AlSe (aluminum monoselenide) (space group P6₃mc, No. 186) / r2SCAN+rVV10 / elastic constant (C11): 100 GPa / elastic constant (C12): 27.6 GPa / elastic constant (C13): 9.3 GPa / elastic constant (C33): 32.8 GPa / elastic constant (C44): 8.0 GPa
Co1 Ni4 Pt3 (space group P4/mmm, No. 123) / DFT-r2SCAN / nearest neighbours (Co–Ni): 2.43 Å / nearest neighbours (Ni–Pt): 2.61 Å
B4 Co5 Zr2 (space group Fmmm, No. 69) / DFT-r2SCAN / interband ε2 (3 eV): 13 / interband ε2 (5 eV): 10
C4H8N2O3 (space group P21) / r2SCAN+rVV10 / electrons per atom (filled shells, C 2p): 2.4 / band centre from the valence band top (filled shells, C 2p): -5.32 eV / electrons per atom (filled shells, H 1s): 0.6 / band centre from the valence band top (filled shells, H 1s): -6.34 eV / electrons per atom (filled shells, O 2p): 4.7 / band centre from the valence band top (filled shells, O 2p): -2.61 eV
Fe3 Ni2 (space group R3̄m, No. 166) / r2SCAN with spin–orbit coupling / orbital moments (spins along c, Ni): 0.048 μB / orbital moments (spins along a, Ni): 0.049 μB
La3 Sr1 Te6 Y2 (space group C2/m, No. 12) / r2SCAN+rVV10 / electrons per atom (filled shells, Te 5p): 4.6 / band centre from the Fermi level (filled shells, Te 5p): -4.16 eV
Cr₂C (dichromium carbide) (space group Pnnm, No. 58) / DFT-r2SCAN (remark: With all its spins parallel, the crystal lies 76 meV per spin above this order in r2SCAN, which is far less than in the model. So its spins don't follow the model, and none of these values can be relied on) / mean spins with what they induce (Cr): 2.06 μB
B2 thorium monoselenide / DFT-r2SCAN / mean Bader basin volume (Th): 24.6 Å³ / mean Bader basin volume (Se): 24.6 Å³
Li1 Mn1 S5 Sm2 (space group Cmc2₁, No. 36) / DFT-r2SCAN / net moment without 4f moments: 0.00 μB per formula unit
Bi1 Rh4 Sb3 Sr2 (space group P4̄m2, No. 115) / DFT-r2SCAN / electrons per atom (filled shells, Rh 4d): 8.6 / band centre from the Fermi level (filled shells, Rh 4d): -2.46 eV / electrons per atom (filled shells, Bi 6s): 1.7 / band centre from the Fermi level (filled shells, Bi 6s): -11.54 eV / electrons per atom (filled shells, Bi 6p): 3.4 / band centre from the Fermi level (filled shells, Bi 6p): -3.61 eV
Ag1 Al1 S1 Se1 (space group Cc, No. 9) / DFT-r2SCAN / mean Bader basin volume (Ag): 22.4 Å³ / mean Bader basin volume (Al): 5.7 Å³ / mean Bader basin volume (Se): 33.7 Å³ / mean Bader basin volume (S): 29.5 Å³
Cu9 H2 O20 P4 (space group P1̄, No. 2) / DFT-r2SCAN / bulk over shear modulus: 2.22 / longitudinal sound speed: 6.14 km/s / transverse sound speed: 3.26 km/s / mean sound speed: 3.64 km/s / Debye temperature: 491 K / minimum lattice thermal conductivity: 1.4 W/(m K)